Zn2SnGeO6 in R3
functional: SevenNet-0 (machine-learned potential)
remark: without LO-TO splitting
highest-frequency Γ mode without LO–TO splitting: 680 cm^-1